## Ba3SrGe2O6 (P-3m1), +1% biaxial strain in the (10-10) plane
r2SCAN results
direction-averaged hole mass mh (harmonic mean): 1.028 m₀
strain-induced change in total energy: 1.175 meV/atom
avg. in-plane stress (+ = tension): 1.027 GPa

## AcAs₂Li₃ (#164)
r2SCAN results
direction-averaged hole mass mh (harmonic mean): 0.375 m₀